Calculations on the reaction HCOOH* → COOH* + H* on Mo(111) with harmonic transition-state theory on optB88-vdW//rev-vdW-DF2 (remark: the same calculation in rev-vdW-DF2 missed its lab check on barriers) yield a log10 of the forward rate constant in s⁻¹ (200 °C) of 9.0, a log10 of the forward rate constant in s⁻¹ (300 °C) of 9.7, a log10 of the forward rate constant in s⁻¹ (400 °C) of 10.2, a log10 of the backward rate constant in s⁻¹ (300 °C, per site at unit coverages) of 5.9 and a log10 of the reaction probability per collision from the gas (300 °C) of 0.0.

With harmonic transition-state theory on rev-vdW-DF2, we obtain for the reaction acac* → CH3C(CH)O* + CH3CO* on Ir(111) (acac: acetylacetonate) (remark: this method missed its lab check on barriers) a log10 of the forward rate constant in s⁻¹ (200 °C) of 9.1, a log10 of the forward rate constant in s⁻¹ (300 °C) of 9.8, a log10 of the forward rate constant in s⁻¹ (400 °C) of 10.3 and a log10 of the backward rate constant in s⁻¹ (300 °C, per site at unit coverages) of 2.1.

Calculations on the reaction CH3C(O)CHCCH2* → CH3CO* + CH2CCH* on Si-terminated IrSi(011) (axes b < a < c) with harmonic transition-state theory on r²SCAN+rVV10//rev-vdW-DF2 (remark: the same calculation in rev-vdW-DF2 missed its lab check on barriers) yield a log10 of the forward rate constant in s⁻¹ (200 °C) of 5.6, a log10 of the forward rate constant in s⁻¹ (300 °C) of 6.7, a log10 of the forward rate constant in s⁻¹ (400 °C) of 7.5, a log10 of the backward rate constant in s⁻¹ (300 °C, per site at unit coverages) of 5.8 and a log10 of the reaction probability per collision from the gas (300 °C) of 0.0.

Calculations on the reaction CCHC(CHC)CHC* → CCHCCHC* + CHC* on Ni(111) with harmonic transition-state theory on RPBE//rev-vdW-DF2 yield a log10 of the forward rate constant in s⁻¹ (200 °C) of 0.5, a log10 of the forward rate constant in s⁻¹ (300 °C) of 2.8, a log10 of the forward rate constant in s⁻¹ (400 °C) of 4.4 and a log10 of the backward rate constant in s⁻¹ (300 °C, per site at unit coverages) of 3.4.

Calculations on chlorine abstraction from adsorbed Al(CH<sub>3</sub>CH(CH<sub>2</sub>)CH<sub>3</sub>)3Cl by the aluminum/nickel-terminated (110) face of NiAl to leave Al(CH<sub>3</sub>CH(CH<sub>2</sub>)CH<sub>3</sub>)3 and Cl on the surface with harmonic transition-state theory on optB88-vdW//rev-vdW-DF2 (remark: the same calculation in rev-vdW-DF2 missed its lab check on barriers) yield a log10 of the forward rate constant in s⁻¹ (200 °C) of 8.8, a log10 of the forward rate constant in s⁻¹ (300 °C) of 9.6, a log10 of the forward rate constant in s⁻¹ (400 °C) of 10.2 and a log10 of the backward rate constant in s⁻¹ (300 °C, per site at unit coverages) of 9.8.

With harmonic transition-state theory on RPBE//rev-vdW-DF2, we obtain for the surface reaction Al(CH<sub>3</sub>)<sub>2</sub>Cl<sub>2</sub>* + Ti(CH<sub>3</sub>)Cl<sub>2</sub>* → Ti(CH<sub>3</sub>)<sub>2</sub>Cl<sub>2</sub>* + Al(CH<sub>3</sub>)Cl<sub>2</sub>* on the Al-terminated γ-TiAl(110) surface (remark: may include the slab's own magnetism; only an estimate, as no saddle converged) a log10 of the forward rate constant in s⁻¹ (200 °C, per site at unit coverages) of 0.4, a log10 of the forward rate constant in s⁻¹ (300 °C, per site at unit coverages) of 2.3 and a log10 of the forward rate constant in s⁻¹ (400 °C, per site at unit coverages) of 3.7.

With harmonic transition-state theory on rev-vdW-DF2, we obtain for the reaction AlCpI2* → AlI2* + (Cp)* on Al-terminated θ-CuAl2(001) (remark: this method missed its lab check on barriers; an adsorbate has partly split) a log10 of the forward rate constant in s⁻¹ (200 °C) of 6.5, a log10 of the forward rate constant in s⁻¹ (300 °C) of 7.2 and a log10 of the forward rate constant in s⁻¹ (400 °C) of 7.7.

With harmonic transition-state theory on RPBE//rev-vdW-DF2, we obtain for *AlH<sub>3</sub>F → *AlH<sub>3</sub> + *F on Al<sub>3</sub>Ti(110) (Al-terminated) a log10 of the forward rate constant in s⁻¹ (200 °C) of 9.9, a log10 of the forward rate constant in s⁻¹ (300 °C) of 10.4, a log10 of the forward rate constant in s⁻¹ (400 °C) of 10.8 and a log10 of the backward rate constant in s⁻¹ (300 °C, per site at unit coverages) of 11.6.

Calculations on the reaction Ru(EtCp)2* → Ru(cyclo[C(CHCH3)CHCHCHCH])(EtCp)* + H* on Ru(0001) precovered with 7.5 NH per nm² (lateral cell area: 1.59 nm²) with harmonic transition-state theory on r²SCAN+rVV10//rev-vdW-DF2 (remark: the same calculation in rev-vdW-DF2 missed its lab check on clean surfaces' barriers; may be too fast, as any rise to the separated fragments isn't counted) yield a log10 of the forward rate constant in s⁻¹ (200 °C) of 3.9, a log10 of the forward rate constant in s⁻¹ (300 °C) of 5.4 and a log10 of the forward rate constant in s⁻¹ (400 °C) of 6.5.

With harmonic transition-state theory on r²SCAN+rVV10//rev-vdW-DF2, we obtain for the decomposition of surface-bound SiCl<sub>3</sub>CH<sub>3</sub> to surface-bound CH<sub>3</sub> and SiCl<sub>3</sub> on silicon-terminated NbSi<sub>2</sub>(10-12) (remark: the same calculation in rev-vdW-DF2 missed its lab check on barriers; a lower path, on which other bonds change too, may exist; only an estimate, as no saddle converged) a log10 of the forward rate constant in s⁻¹ (200 °C) of -5.6, a log10 of the forward rate constant in s⁻¹ (300 °C) of -2.6, a log10 of the forward rate constant in s⁻¹ (400 °C) of -0.5, a log10 of the backward rate constant in s⁻¹ (300 °C, per site at unit coverages) of -6.9 and a log10 of the reaction probability per collision from the gas (300 °C) of -15.3.

With harmonic transition-state theory on RPBE//rev-vdW-DF2, we obtain for CCN* → C2* + N* on the Si-terminated C54-TiSi<sub>2</sub>(111) surface (remark: the surface itself rearranges; a much lower path may exist) a log10 of the forward rate constant in s⁻¹ (200 °C) of -0.7, a log10 of the forward rate constant in s⁻¹ (300 °C) of 1.8, a log10 of the forward rate constant in s⁻¹ (400 °C) of 3.5 and a log10 of the backward rate constant in s⁻¹ (300 °C, per site at unit coverages) of -0.2.

With harmonic transition-state theory on r²SCAN+rVV10//rev-vdW-DF2, we obtain for the dissociation of adsorbed CH<sub>3</sub>NC(CH<sub>3</sub>)NCH into adsorbed CH<sub>3</sub>NC(CH<sub>3</sub>)N and adsorbed CH on the Ru/Si-terminated (110) surface of CsCl-type RuSi (remark: the same calculation in rev-vdW-DF2 missed its lab check on barriers) a log10 of the forward rate constant in s⁻¹ (200 °C) of 3.5, a log10 of the forward rate constant in s⁻¹ (300 °C) of 5.1, a log10 of the forward rate constant in s⁻¹ (400 °C) of 6.3 and a log10 of the backward rate constant in s⁻¹ (300 °C, per site at unit coverages) of 4.8.

With harmonic transition-state theory on RPBE//rev-vdW-DF2, we obtain for the surface reaction MoOCl<sub>4</sub>(ads) → MoCl<sub>4</sub>(ads) + O(ads) on the Mo/N-terminated (001) plane of β-Mo<sub>2</sub>N (remark: it probably has a faster way to split) a log10 of the forward rate constant in s⁻¹ (200 °C) of -3.3, a log10 of the forward rate constant in s⁻¹ (300 °C) of -0.4, a log10 of the forward rate constant in s⁻¹ (400 °C) of 1.6, a log10 of the backward rate constant in s⁻¹ (300 °C, per site at unit coverages) of -0.5 and a log10 of the reaction probability per collision from the gas (300 °C) of 0.0.

Calculations on the reaction AlH(acac)* → Al(acac)* + H* on Al/Rh-terminated RhAl(110) (acac: acetylacetonate) with harmonic transition-state theory on optB88-vdW//rev-vdW-DF2 (remark: the same calculation in rev-vdW-DF2 missed its lab check on barriers; an earlier saddle may be higher) yield a log10 of the forward rate constant in s⁻¹ (200 °C) of 13.0, a log10 of the forward rate constant in s⁻¹ (300 °C) of 13.1, a log10 of the forward rate constant in s⁻¹ (400 °C) of 13.1 and a log10 of the backward rate constant in s⁻¹ (300 °C, per site at unit coverages) of 12.7.

Calculations on the reaction ZnCl* → Zn* + Cl* on Cu(111) with harmonic transition-state theory on optB88-vdW//rev-vdW-DF2 (remark: the same calculation in rev-vdW-DF2 missed its lab check on barriers) yield a log10 of the forward rate constant in s⁻¹ (200 °C) of 9.8, a log10 of the forward rate constant in s⁻¹ (300 °C) of 10.2, a log10 of the forward rate constant in s⁻¹ (400 °C) of 10.5 and a log10 of the backward rate constant in s⁻¹ (300 °C, per site at unit coverages) of 12.1.

Calculations on the reaction TaF3* → TaF2* + F* on Al-terminated Al3Ta(110) with harmonic transition-state theory on rev-vdW-DF2 (remark: this method missed its lab check on barriers) yield a log10 of the forward rate constant in s⁻¹ (200 °C) of 9.3, a log10 of the forward rate constant in s⁻¹ (300 °C) of 9.9, a log10 of the forward rate constant in s⁻¹ (400 °C) of 10.4, a log10 of the backward rate constant in s⁻¹ (300 °C, per site at unit coverages) of 11.3 and a log10 of the reaction probability per collision from the gas (300 °C) of 0.0.

With harmonic transition-state theory on optB88-vdW//rev-vdW-DF2, we obtain for CHCHCO* dissociation to CCHCO* + H* at the (111) surface of rhodium (remark: the same calculation in rev-vdW-DF2 missed its lab check on barriers) a log10 of the forward rate constant in s⁻¹ (200 °C) of 7.9, a log10 of the forward rate constant in s⁻¹ (300 °C) of 8.8, a log10 of the forward rate constant in s⁻¹ (400 °C) of 9.5 and a log10 of the backward rate constant in s⁻¹ (300 °C, per site at unit coverages) of 8.4.

Calculations on the reaction Co(Me-amd)* → Co(CH3NC(CH3)NCH2)* + H* on Al/Co-terminated CoAl(110) (Me-amd: N,N'-dimethylacetamidinate) with harmonic transition-state theory on optB88-vdW//rev-vdW-DF2 (remark: the same calculation in rev-vdW-DF2 missed its lab check on barriers) yield a log10 of the forward rate constant in s⁻¹ (200 °C) of 9.9, a log10 of the forward rate constant in s⁻¹ (300 °C) of 10.5 and a log10 of the forward rate constant in s⁻¹ (400 °C) of 10.9.

With harmonic transition-state theory on optB88-vdW//rev-vdW-DF2, we obtain for SiBrCl_ads → SiCl_ads + Br_ads on silicon-terminated tetragonal MoSi<sub>2</sub>(112) (remark: the same calculation in rev-vdW-DF2 missed its lab check on barriers) a log10 of the forward rate constant in s⁻¹ (200 °C) of 10.4, a log10 of the forward rate constant in s⁻¹ (300 °C) of 10.8 and a log10 of the forward rate constant in s⁻¹ (400 °C) of 11.0.

With harmonic transition-state theory on r²SCAN+rVV10//rev-vdW-DF2, we obtain for decomposition of surface-bound Ir(C<sub>2</sub>H<sub>4</sub>) to Ir* and C<sub>2</sub>H<sub>4</sub>* on Al/Ir-terminated IrAl (110) (remark: the same calculation in rev-vdW-DF2 missed its lab check on barriers; no saddle was found on the path) a log10 of the forward rate constant in s⁻¹ (200 °C) of 0.7, a log10 of the forward rate constant in s⁻¹ (300 °C) of 2.9, a log10 of the forward rate constant in s⁻¹ (400 °C) of 4.4 and a log10 of the backward rate constant in s⁻¹ (300 °C, per site at unit coverages) of 7.1.

With harmonic transition-state theory on RPBE//rev-vdW-DF2, we obtain for *MoOCl → *MoO + *Cl on Mo<sub>5</sub>Si<sub>3</sub>(110) (Si-terminated) (remark: no saddle, and the path may rise further) a log10 of the forward rate constant in s⁻¹ (200 °C) of 11.1, a log10 of the forward rate constant in s⁻¹ (300 °C) of 11.3, a log10 of the forward rate constant in s⁻¹ (400 °C) of 11.5 and a log10 of the backward rate constant in s⁻¹ (300 °C, per site at unit coverages) of 8.5.

Calculations on BCl<sub>3</sub>* dissociation to BCl<sub>2</sub>* + Cl* at the (110) surface of tungsten with harmonic transition-state theory on r²SCAN+rVV10//rev-vdW-DF2 (remark: the same calculation in rev-vdW-DF2 missed its lab check on barriers) yield a log10 of the forward rate constant in s⁻¹ (200 °C) of 12.0, a log10 of the forward rate constant in s⁻¹ (300 °C) of 12.2, a log10 of the forward rate constant in s⁻¹ (400 °C) of 12.3, a log10 of the backward rate constant in s⁻¹ (300 °C, per site at unit coverages) of 2.8 and a log10 of the reaction probability per collision from the gas (300 °C) of 0.0.

With harmonic transition-state theory on optB88-vdW//rev-vdW-DF2, we obtain for the reaction Ta(N(CH3)2)2(NH2)* → Ta(N(CH3)2)2(NH)* + H* on N-terminated ε-TaN(10-11) (remark: the same calculation in rev-vdW-DF2 missed its lab check on barriers) a log10 of the forward rate constant in s⁻¹ (200 °C) of 4.8, a log10 of the forward rate constant in s⁻¹ (300 °C) of 6.2, a log10 of the forward rate constant in s⁻¹ (400 °C) of 7.2 and a log10 of the backward rate constant in s⁻¹ (300 °C, per site at unit coverages) of -9.3.

Calculations on the surface reaction CHCHC_ads → C<sub>2</sub>H<sub>2</sub>_ads + C<sub>ads</sub> over Pt(111) with harmonic transition-state theory on optB88-vdW//rev-vdW-DF2 (remark: the same calculation in rev-vdW-DF2 missed its lab check on barriers) yield a log10 of the forward rate constant in s⁻¹ (200 °C) of 0.2, a log10 of the forward rate constant in s⁻¹ (300 °C) of 2.5, a log10 of the forward rate constant in s⁻¹ (400 °C) of 4.1 and a log10 of the backward rate constant in s⁻¹ (300 °C, per site at unit coverages) of 1.4.